crystal & case & theory & remark & binding energy (positive if bound) relative to 4 separate atoms of interstitial H 6.8 Å into the 4H-SiC (Fermi level at the VBM of 4H-SiC) [eV] & binding energy (positive if bound) relative to 4 separate atoms of interstitial H 6.8 Å into the 4H-SiC (Fermi level at mid-gap of 4H-SiC) [eV] \\
\hline
a Si vacancy with added 4 H near the interface of SiO2 on 4H-SiC(11-20) & 2.3 Å into the 4H-SiC from interface 1 & r²SCAN & one site in one model; the defect moves or rebonds away from this site; its rebonding leaves an atom further out short of a bond; not checked against measurements & 7.60 & 14.85 \\